First-principles data

(112)-oriented tetragonal AgGaGeO₄ surface (I-4, no. 82), terminated by half a layer of O, with 2 O and AgGaGe beneath, from the bulk band edges by r²SCAN -> ionization energy 7.31 eV
CuFeS2 (I-42d), (101) surface, ending in Cu over S and Cu, from the bulk band edges by r²SCAN -> ionization energy 5.78 eV
Zr2N2S (P63/mmc), (10-10) surface, ending in half a plane of S over ZrN, from the bulk band edges by HSE -> ionization energy 5.65 eV
(221)-oriented orthorhombic CrO surface (Cccm, no. 66), terminated by half a layer of Cr, with O beneath, from the bulk band edges by HSE -> ionization energy 5.24 eV